Simulation summary

Calculations on NaBiHf2O6 (space group R3) (+2% [11-20] uniaxial strain) with r2SCANh yield a computed band gap of 4.39 eV.

With HSE12, we obtain for La2Ge2Se (space group R-3m) (applied [0001]–[11-20] shear of +2.25%) a computed band gap of 0.00 eV.

Calculations on MgCd2ZnSe4 (space group R3m) with M06-2X yield a computed band gap of 4.38 eV.

With r2SCAN+rVV10, we obtain for TlCuS (space group P4/nmm) (at the lattice parameters of TlCuSe) a computed band gap of 0.62 eV.

With DD-r2SCANH, we obtain for Cs3ScF6 (cesium hexafluoroscandate) (space group I4/m) a computed band gap of 11.52 eV.

Calculations on LaHg3Al (space group I4mm) with WC yield a computed band gap of 0.00 eV.

With HSE06 hybrid DFT, we obtain for MgCdSn2P2As2 (space group P1) ([100] axis strained by +3%, remaining dimensions unchanged) a computed band gap of 1.02 eV.

With HSE06 hybrid DFT, we obtain for HfTiO4 (hafnium titanate) (space group I41md) a computed band gap of 4.02 eV. Experimentally, HfTiO4 (orthorhombic, Pbcn) has an optical gap of 3.42 eV (film, annealed, indirect allowed transition, XPS Hf:Ti 0.38:0.62, optical absorption).

With HSE06 hybrid DFT, we obtain for Pb3Mg2S5 (space group R-3m) a computed band gap of 1.00 eV.

Calculations on Cs2InScS4 (space group P-3m1) (on the lattice of Rb2InScS4) with r2SCAN0 yield a computed band gap of 3.76 eV.

Calculations on WZnAl2 (space group Fmmm) with HSE12s yield a computed band gap of 0.00 eV.

Calculations on CaMg3Se4 (space group Cm) with vdW-DF-cx yield a computed band gap of 2.68 eV.